r²SCAN+rVV10 gives the orthorhombic Sc₅BiTe₄ (105) surface in Immm, orthorhombic a work function Φ of 3.25 eV. HSE06 predicts that orthorhombic VCsTeO₆ in Ima2, orthorhombic has a theoretical minimum direct band gap of 3.47 eV. r²SCAN+rVV10 predicts that trigonal Hg₃BF₄AsS in P3m1, trigonal has a volume per atom of 18.9 Å³/atom. r²SCAN+rVV10 gives cubic Bi₂Cu₃S₂ in I2₁3, cubic a theoretical density of 8.15 g/cm^3, an E_compound − E_competing phases of 247 meV per atom, a cohesive energy (E_coh) of 3.35 eV atom⁻¹ and a DOS at the Fermi level of 0.51 per eV per atom. r2SCAN predicts that the (0001) surface of Ni5Al4Ge2 in P-3m1 (no spin) has a work function Φ of 5.10 eV. r2SCAN predicts that La12Nb3IO28 in Pm has a formation energy per atom of -3.35 eV atom⁻¹. r2SCAN gives hexagonal Hf₂CrN₄ in P6₃/mmc, hexagonal a theoretical bandgap energy of 0.00 eV. r²SCAN+rVV10 predicts that tetragonal Sn₂MgSrO₆ in P4₂/nmc, tetragonal has a theoretical density of 6.13 g/cm^3, an E_compound − E_competing phases of 48 meV per atom and a cohesive energy (E_coh) of 5.18 eV atom⁻¹. r2SCAN gives KNaPb4Bi2Se4S4 in P2/m a formation energy per atom of -0.77 eV atom⁻¹. r2SCAN predicts that Ag8Au2Te5Br30 in P-1 has a theoretical density of 4.93 g/cm^3, an E_compound − E_competing phases of 20 meV per atom and a cohesive energy (E_coh) of 2.19 eV atom⁻¹. r²SCANh gives Zn4Be12PoSe15 in R3m (no spin) a theoretical density of 4.83 g/cm^3. r²SCAN+rVV10 predicts that Sr3TaF11 in Cmce has a theoretical density of 5.19 g/cm^3, an E_compound − E_competing phases of 30 meV per atom and a cohesive energy (E_coh) of 5.57 eV atom⁻¹. r²SCAN+rVV10 predicts that the hexagonal Nb₅Ge₃C (101̄0) surface in P6₃/mcm, hexagonal has a work function Φ of 4.74 eV. HSE06 gives BaZn2B3As2N3 in P321 a theoretical bandgap energy of 1.44 eV. r²SCAN+rVV10 gives LiAgF4 in Cmc21 a volume per atom of 12.1 Å³/atom. the study of doping limits (r²SCAN, against HSE06's band edges) gives 2H-aluminum phosphide a p-type doping limit relative to the valence band maximum of -0.32 eV and an n-type doping limit below the conduction band minimum of -0.52 eV.